Computed values

According to DFT (LDA), triclinic PdO2F5 [P1, triclinic] has a computed E_gap of 0.00 eV.
According to DFT (LDA), Hf5FeZn4 [P4/mmm] has a computed E_gap of 0.00 eV.
At the DFT-PBEsol level, monoclinic NbW2Mo8 [C2/m, monoclinic] (-2.4% equibiaxial strain in (010)) shows a computed E_gap of 0.00 eV.
At the SCAN+rVV10 level, V6Cr2Mo3In [Immm] (at 3 GPa) shows a computed E_gap of 0.00 eV.